Sc4BiTe2Se [P2/m], Cl substituting for Se, 1 in 4 by DFT (PBEsol) -> substitutional energy 1.17 eV
BaPdIn(110) surface [C2/m], film thickness 8.8 Å by r2SCAN meta-GGA -> workfunction 3.48 eV
Ca2Rh2In7Sn [P1], close pair by DFT (PBEsol) -> electronic density of states near the Fermi level (within about 0.4 eV) 0.280 states/eV per atom
MgHfZrZn(110) surface [P4mm], film thickness 10.9 Å by HISS+SOC -> electronic density of states near the Fermi level (within about 0.2 eV) 0.644 states/eV per atom
Sc₂ZnN(001) surface [Cmcm], film thickness 4.4 Å by r2SCAN meta-GGA -> calculated band-gap energy 0.00 eV
TiPt₂Al(110) surface [P4/mmm], film thickness 8.0 Å by HISS+SOC (remark: doubtful: it includes the strain energy of another functional's geometry) -> surface energy γ 1.92 J m-2
KRbCdCl₂Br₂ [Cmcm] by PET-OMAD-S+D3(BJ) (machine-learned potential) -> bulk modulus B_0 24 GPa
Pt₄Cu₅Al [P-1], Cd_Cu defect (next to 2 Al, 6 Cu and 4 Pt), substitution level 1/15 by r2SCAN+SOC -> electronic density of states near the Fermi level (within about 0.4 eV) 0.344 states/eV per atom
BaNiGa₂(001) surface [Cmcm], film thickness 14.1 Å by TASK -> electronic density of states near the Fermi level (within about 0.2 eV) 0.530 states/eV per atom
RbBe₂F₅ [C2], neutral Hᵢ defect, supercell size: 32 atoms, reference: pure elements by SevenNet-0+D3(BJ) (machine-learned potential) -> defect formation energy 2.46 eV
ScPd₂AgGa₂ [P-3m1] by MACE-MPA-0 (machine-learned potential) -> bulk modulus B_0 101 GPa
ZrTiZn4 [F-43m], Li substituting for Zn, 1 in 16 by HSE06 hybrid DFT -> electronic density of states near the Fermi level (within about 0.4 eV) 0.328 states/eV per atom, spin polarization near the Fermi level 0.63 %, largest local magnetic moment (spin contribution) 1.663 Bohr magnetons